Simulation summary

- tetragonal perovskite SrSnO3, -3.6% uniaxial strain along [110], other dimensions held: PBEsol (remark: doubtful) hole mass (harmonic mean over directions) 1.565 m_e
- nickel silver copper oxide NiAg2CuO4 [P2/m, monoclinic], +0.5% biaxial strain in the (001) plane: CHGNet 0.3.0 (machine-learned potential) volume 12.4 Å³/atom
- C18H8N4Te2 [C2/m, monoclinic], at 1 GPa: vdW-DF2 density of states within about 0.4 eV of the Fermi level 0.147 states/eV per atom
- Ga2Si2S7 [C2/m, monoclinic]: HSE06 mean electron effective mass 0.61 m_e